DFT results

GaSi2C4P (I-42m) by r²SCAN → formation energy per atom -0.11 eV/atom
Y8Zr4Co5Al (#71) by r²SCAN → bulk modulus B_0 68 GPa